Calculated properties

[DFT (r2SCAN)] amorphous W64B20N16, without spin, neighbours within 0.45 Å of the summed covalent radii (remark: a learned potential made the glass): mean B–B separation of neighbouring atoms = 1.80 angstrom, mean B-N distance = 1.49 angstrom, mean B-W distance = 2.38 angstrom, mean N-W distance = 2.10 angstrom, mean W–W separation of neighbouring atoms = 2.98 angstrom